{"formula": "2H-stacked MoSe2 (P63/mmc) in which oxygen substitutes for 2.08% of the selenium atoms (impurity density 6.7×10²⁰ cm⁻³)", "case": "non-SOC calculation, bulk layered phase, ordered array of charge-neutral dopants, undoped lattice constants from r2SCAN+rVV10", "xc": "TASK on r2SCAN+rVV10 geometries", "remark": "the same calculation in HSE06 missed its lab check; other states lie between the host-like edges", "calculated energy gap change due to doping, between the band edges of host character [eV]": -0.003}
{"formula": "alpha-aluminum fluoride", "sg": "#167", "case": "Mn interstitial", "xc": "DD-RSH-CAM", "nearest-neighbour Mn–F distance, charge state +2 [Å]": 2.12, "nearest-neighbour Mn–F distance, charge state +1 [Å]": 2.29, "nearest-neighbour Mn–F distance, charge state -1 [Å]": 1.97, "nearest-neighbour Mn–F distance, charge state -3 [Å]": 2.08}
{"formula": "SiF3N(CH3)2(ads) → SiF2N(CH3)2(ads) + F(ads) on NiSi(010) (Ni/Si termination, b < a < c)", "xc": "RPBE//rev-vdW-DF2", "remark": "the reactant is unbound in this method, so this means little", "reaction barrier measured from the adsorbed reactant [eV]": 0.59}
{"formula": "Si vacancy with added H near the interface of SiO2 on Si(001) (model 2)", "case": "Si side of interface 1, d = 2.7 Å", "xc": "HISS", "remark": "one site in one model; includes a wider rearrangement of the stack; not checked against measurements", "energy of passivation with H2 molecules as the source or sink of atoms (EF midway between the Si VBM and CBM, negative if exothermic) [eV]": -0.84}
{"formula": "the reaction HI* → H* + I* on Al/Rh-terminated RhAl(110) precovered with 7.9 P per nm²", "case": "1.01 nm² cell", "xc": "harmonic transition-state theory on optB88-vdW//rev-vdW-DF2", "remark": "the same calculation in rev-vdW-DF2 missed its lab check on clean surfaces' barriers; the surface itself rearranges; the layer rearranges into a lower form than its reference; the layer has a lower arrangement that the search missed; the search may have missed a lower arrangement of the layer; the products may have a lower form, or attract; no saddle, as the path falls straight to the products; may be too fast, as any rise to the separated fragments isn't counted; a reactant or product has no intact minimum", "lg(k_rev/s⁻¹) at 300 °C, site-normalised, unit coverages": 9.0}
{"formula": "bare m-HfO2(-111) surface", "case": "surface Hf atom (bonded to 6 O, and to Br of the adsorbate; 1.3 Å below the adsorbate-free surface's top heavy atom; one of 4 alike) beside reacted SiBr4 (split into Br3Si (on Hf and O) and Br (on Hf)), coverage 0.76 × 10¹⁴ cm⁻²", "xc": "r2SCAN on r2SCAN+rVV10 geometries", "remark": "other products may be lower", "Bader atomic charge q(Hf) in the electronic ground state [e]": 2.60, "QTAIM charge of Hf in the presence of the core hole, including the hole's charge [e]": 2.70, "difference between the highest and lowest initial-state Hf 4f7/2 shifts of like atoms [eV]": 0.54}
{"formula": "*Si3H8 → *SiH3SiH2 + *SiH3 on CoSi(100) (Co/Si-terminated, Si precoverage 13.7 nm⁻²)", "case": "surface cell area 1.17 nm²", "xc": "optB88-vdW//rev-vdW-DF2", "remark": "the same calculation in rev-vdW-DF2 missed its lab check on clean surfaces' barriers", "reaction barrier measured from the adsorbed reactant [eV]": 1.11, "Ea of the reverse step, with the products adsorbed apart as the reference [eV]": 2.36, "energy of the activated complex relative to the reactant in the gas phase [eV]": 0.42}
{"formula": "a single W adatom at a close-packed step of Pt(100)", "xc": "transition-state theory on r2SCAN+rVV10", "remark": "this method missed its lab check on barriers; the adatom is metastable, as it's lower once it enters or rearranges the surface; the prefactor is assumed, and may be tenfold off", "jump rate per path parallel to the step at its foot, 25 °C [s⁻¹]": 2.1e-08, "jump rate per path parallel to the step at its foot, 100 °C [s⁻¹]": 0.00024, "jump rate per path parallel to the step at its foot, 250 °C [s⁻¹]": 10, "jump rate per path parallel to the step at its foot, 400 °C [s⁻¹]": 3800}
{"formula": "amorphous 3:2:1 indium-gallium-zinc oxide", "case": "O atom (neighbours Ga at 1.83 Å (which has 4 O), In at 2.10 Å (6 O), In at 2.20 Å (6 O)), defect-free quenched configuration #2, spectral broadening 1 eV, measured ZnO peak used as the energy calibration standard", "xc": "r2SCAN with half a core hole", "remark": "not checked against measurements; a learned potential made the glass", "σ_peak (O K-edge absorption, 1st of 3 peaks) [Mb]": 0.98, "O K-edge XAS peak cross-section (peak 2 of 3) [Mb]": 1.38, "σ_peak (O K-edge XAS, peak 3 of 3) [Mb]": 0.76}
{"formula": "hydrogen-passivated (2×1) reconstruction of the germanium (001) surface, outside the reaction site", "case": "reaction Si3H8(g) → Si2H5* + SiH3* (dissociative adsorption; Si2H5 goes to the Ge atom and SiH3 to the Sn atom) at the two atoms of one dimer (bare Ge and bare Sn), 2.56 nm² surface cell", "xc": "rev-vdW-DF2//r2SCAN+rVV10", "remark": "not checked against measurements; one fragment hasn't reached its own site; other bonds change too", "energy of reaction, from isolated reactants to product [eV]": -0.34}
{"formula": "C on O's site with added H near the interface of amorphous Al2O3 on amorphous InGaZn4O7", "case": "1.9 Å into the amorphous InGaZn4O7 from interface 1", "xc": "HSE06", "remark": "one site in one model; includes a wider rearrangement of the stack; the passivant doesn't stay bonded at the defect; not checked against measurements", "energy required to remove the H atom to a free neutral atom at fixed defect charge +4 [eV]": 1.31, "energy required to remove the H atom to a free neutral atom at fixed defect charge 0 [eV]": 3.76}
{"formula": "OH-terminated m-ZrO2(001) (7.5 bridging OH nm⁻²)", "case": "O atom (in C9H21O3Ti; bonded to C and Ti, and to Zr of the surface) of the adsorbed product of the step O-H* + Ti(OiPr)4 → O-Ti(OiPr)3* + iPrOH, coverage 0.93 × 10¹⁴ cm⁻²", "xc": "PBEsol ΔSCF on r2SCAN+rVV10 geometries", "remark": "its lab check passed, but had no case like this; the product may have lower forms", "binding energy Eb of the oxygen 1s level with respect to the vacuum level of the surface without adsorbates (calibrated to one measured line) [eV]": 536.23, "O 1s chemical shift referenced to the substrate's own O 1s line [eV]": 1.10}
{"formula": "silicon", "case": "complex of an Au substitutional and a Sn substitutional, lowest-energy structure taken separately for each charge", "xc": "DD-r2SCAN", "remark": "the spin is unsure", "lowest principal elastic dipole moment at charge +1 and EF = Ev (positive sign: defect expands the lattice) [eV]": 2.3, "elastic dipole P_mid (intermediate eigenvalue, positive for outward expansion of the crystal), charge +1, EF = VBM [eV]": 3.8, "most positive principal value of the elastic dipole tensor for charge state +1, Fermi level pinned at the VBM (positive for an expansive defect) [eV]": 19.0}
{"formula": "bilayer of GaSe-type Ga2SSe (Se-Ga-Ga-S from the bottom) on GaS midway between AbbA BccB and AbbA CaaC stacking", "case": "atomic planes listed from the bottom, A/B/C for anions, layers strained to share one in-plane unit cell", "xc": "HSE06-D3(BJ) on r2SCAN+rVV10 geometries", "remark": "not checked against measurements", "dipole potential step (upper vacuum relative to lower vacuum) [mV]": -215.9}
{"formula": "Ga-Zn-O in the amorphous phase (Ga:Zn at. ratio 1:1)", "case": "Ga atom (bonded to 4 O; 3.81 Å from the defect) at interstitial H (charge -1; as a hydroxyl; nearest metals Zn at 2.4 Å, Zn at 2.4 Å, Zn at 2.5 Å, Zn at 2.6 Å and Ga at 2.7 Å)", "xc": "LAK on r2SCAN geometries", "remark": "such values missed their lab check; a learned potential made the glass; metals trap two of the electrons; includes a lasting rearrangement of the glass", "⁷¹Ga quadrupolar coupling constant C_Q [MHz]": 12.7}
{"formula": "non-crystalline Ga2O3", "case": "Ga atom (bonded to 4 O at 1.85 to 1.92 Å), no defects, quench #6", "xc": "r2SCAN", "remark": "such values missed their lab check; a learned potential made the glass", "⁷¹Ga quadrupolar coupling constant C_Q [MHz]": 7.5, "ηQ": 0.77}
{"formula": "diffusion of the pair of substitutional Si and a vacancy on Ta sites along the (11-22) twin boundary in WC-type TaN", "xc": "RPBE", "remark": "not checked against measurements; not relaxed in its magnetic state", "segregation energy referenced to the identical defect in bulk TaN (negative values favor segregation) [eV]": -3.31}
{"formula": "amorphous 1:1:4 indium-gallium-zinc oxide", "case": "O atom (bonded to 1 Ga and 2 Zn at 1.79 to 1.95 Å), no defects, quench #6", "xc": "r2SCAN", "remark": "such values missed their lab check; a learned potential made the glass", "¹⁷O quadrupolar coupling constant C_Q [MHz]": 4.80, "ηQ": 0.63}
{"formula": "the reaction BH3* → BH2* + H* on Mo(321) precovered with 3.6 N(CH3)2 per nm²", "case": "1.11 nm² cell", "xc": "r2SCAN+rVV10//rev-vdW-DF2", "remark": "the same calculation in rev-vdW-DF2 missed its lab check on clean surfaces' barriers", "reaction barrier measured from the adsorbed reactant [eV]": 0.01, "change in transition-state energy from the clean surface, with both energies relative to the gas [eV]": 0.17}
{"formula": "zinc oxide", "case": "Sr substitutional on Zn, neutral defects at 1e20 cm⁻³", "xc": "PBEsol (partly with r2SCAN force constants) + T-matrix and Boltzmann transport", "remark": "the same calculation in r2SCAN missed its lab check", "average phonon-defect scattering rate at 1.5 THz [ns⁻¹]": 33, "average phonon-defect scattering rate at 2 THz [ns⁻¹]": 110, "average phonon-defect scattering rate at 3 THz [ns⁻¹]": 46, "average phonon-defect scattering rate at 4 THz [ns⁻¹]": 24}
{"formula": "gallium nitride", "case": "complex of a Mn substitutional on Ga and a Ga-site vacancy, charge +2, spin 5/2, about Cs symmetry, nucleus: N with 3 Ga at 1.93 to 1.94 Å, 5.13 Å from the atom with the most spin", "xc": "DD-PBE0 on HSE06 geometries", "remark": "a state with opposed spins is lower; the ground state is unsure", "isotropic ¹⁴N hfcc [MHz]": 6.22, "¹⁴N anisotropic hyperfine constant b (A∥ = a + 2b) [MHz]": 7.73, "quadrupolar coupling constant CQ for nitrogen-14 [MHz]": 4.37, "atomic spin population (Voronoi partitioning) [electrons]": 0.859}
{"formula": "α-cristobalite SiO2(101) with 4.9 single silanols per nm²", "case": "reaction O-Ni(C5H5)* + HCOOH → O-Ni(O2CH)* + CpH (co-reactant's ligand exchange; following O-H* + NiCp2 → O-Ni(C5H5)* + CpH; the grafted Ni is bonded to one O of the surface), 1.63 nm² cell", "xc": "transition-state theory on ωB97M-V//r2SCAN+rVV10", "remark": "r2SCAN+rVV10 missed its lab check on barriers; a barrierless path may exist; a higher saddle may lie on the way; a spin crossing wasn't calculated; the products lie above the transition state", "log10 of the surface reaction rate constant in s⁻¹, starting from the adsorbed state, at 300 °C": 0.4, "log10 of the surface reaction rate constant in s⁻¹, starting from the adsorbed state, at 400 °C": 2.1}
{"formula": "one Se atom on free-standing graphene with a divacancy whose 4 rim atoms each carry one H", "xc": "HSE06-D3(BJ) on r2SCAN+rVV10 geometries", "remark": "barely checked against measurements; a lower state that displaces an atom of the sheet isn't counted", "Eb (most stable site, vs. free atom, positive when bound) [eV]": 1.14}
{"formula": "Ta3N5", "sg": "Cmcm", "case": "interstitial Ag", "xc": "HSE06", "remark": "a lower state may be missing; a charge may not be stable; a further charge may be stable; this method missed its lab check", "maximum stable charge state [e]": 3}
{"formula": "cubic yttrium oxide", "sg": "#206", "case": "complex of a Zr substitutional on Y and a H interstitial, charge -1, C1 symmetry, local vibrational mode: the highest of 3", "xc": "PBEsol at r2SCAN's lattice", "harmonic wavenumber ν̃ [1/cm]": 1124}
{"formula": "the first intermediate in the aqueous cleavage of the Si-N bond of Si(NH2)2(OH)-NHSiH3 (a cluster model of silicon nitride) by OH⁻", "case": "6 further explicit waters, etchant at 1 mol/L, associative path; at this point: adduct", "xc": "ωB97M-V/SMD//B3LYP-D4", "Si–N(leaving group) Wiberg bond index": 0.68, "net atomic charge of the silicon centre from intrinsic atomic orbitals [e]": 1.73, "net atomic charge of the leaving N from IAO population analysis [e]": -1.16}
{"formula": "ordered Ga0.75Al0.25P", "sg": "#215", "case": "Pd substitutional on Ga, ordered phase of the alloy", "xc": "DD-RSH-CAM", "nearest-neighbour Pd–P distance, charge state +1 [Å]": 2.31, "Pd off-site displacement, q = +1 [Å]": 0.27, "nearest-neighbour Pd–P distance, charge state 0 [Å]": 2.37, "Pd off-site displacement, q = 0 [Å]": 0.01, "nearest-neighbour Pd–P distance, charge state -1 [Å]": 2.35, "Pd off-site displacement, q = -1 [Å]": 0.17}
{"formula": "glassy InGaZnO4", "case": "reaction Ga-O + H2O → Ga-OH + H-O of one molecule with one Ga-O bond, local environment of one typical 1.84 Å bond: 4 O around the attacked Ga, 2 Ga and 1 Zn around the leaving O, whose remaining bonds make 118° and 122° with that bond", "xc": "r2SCAN on r2SCAN+rVV10 geometries", "remark": "the same calculation in r2SCAN+rVV10 missed its lab check on reaction energies; a learned potential made the glass; other bonds change too; the search is unsure in glasses with a metal; the attacked bond doesn't fully break; includes a lasting rearrangement of the glass", "reaction energy relative to the gas-phase molecule and the pristine glass (negative = exothermic) [eV]": 0.89}
{"formula": "iridium monosilicide", "sg": "#62", "case": "Mo diffusion by exchange with a vacancy, Ir-substitutional, in a pair with V_Ir, axes chosen so that c > a > b, rich limits at Δμi = 0 or zero vacancy formation energy, whichever is reached first, without other compounds", "xc": "PBEsol on r2SCAN geometries", "remark": "the same calculation in r2SCAN missed its lab check; an upper bound; diffusion in real samples may be far faster", "Q with thermal equilibrium vacancies (Ir-rich limit) [eV]": 4.63, "Q with thermal equilibrium vacancies (Si-rich limit) [eV]": 3.17}
{"formula": "the transition state for diffusion of O into the Cu(111) surface", "case": "the most weakly bound atom of an adsorbed layer of 5.9 O atoms/nm² (3 per cell), with the others left on the surface, between its most stable site on the surface and that up to 2.15 Å deep", "xc": "rev-vdW-DF2", "remark": "the saddle leads to a state with another adatom moved", "max. host atom displacement (combined effect of all O in the cell) [Å]": 1.57, "host deformation energy E_def (per cell, all O atoms combined) [eV]": 1.98}
{"formula": "cubic scandium oxide", "sg": "#206", "case": "complex of a N substitutional on O and an O-site vacancy, lowest-energy structure taken separately for each charge", "xc": "r2SCAN", "remark": "not checked against measurements", "relaxation volume ΔV_rel of the -1 charge state, Fermi energy at the valence band edge [Å^3]": 3.3, "relaxation volume (charge state -1, electron reservoir at the CBM) [Å^3]": 2.0, "lowest (most negative or least positive) strain derivative of the formation energy among defect orientations, (001) biaxial tension, charge state -1, Fermi level at the valence band maximum [meV/%]": -53, "maximum dE_f/dε over defect orientations for biaxial tensile strain in the (001) plane, q = -1, EF at the VBM [meV/%]": -29, "lowest slope of formation energy vs. tensile strain among defect orientations, uniaxial stress along [110], charge -1, Fermi level at the valence band maximum [meV/%]": -28, "max. dE_f/dε over orientations (uniaxial stress ∥ [110], tensile ε > 0, q = -1, EF = E_VBM) [meV/%]": -8}
{"formula": "bare zinc-blende ZnS(110)", "case": "etch step CH3F(g) → CH3 (on 1 S) + F (on 1 Zn) (CH3F breaking its C-F bond), 1.22 nm² cell", "xc": "transition-state theory on RPBE//r2SCAN+rVV10", "remark": "not checked against measurements", "log10 of the rate per empty site in s⁻¹ for gas-phase reactant at 1 Torr crossing the barrier at 25 °C": -21.4, "log10 of the rate per empty site in s⁻¹ for gas-phase reactant at 1 Torr crossing the barrier at 250 °C": -11.4, "log10 of the rate per empty site in s⁻¹ for gas-phase reactant at 1 Torr crossing the barrier at 600 °C": -5.9}